- Hf3SnSi (space group Cmmm): r²SCAN (remark: doubtful) density of states within about 0.2 eV of the Fermi level 0.627 states/eV per atom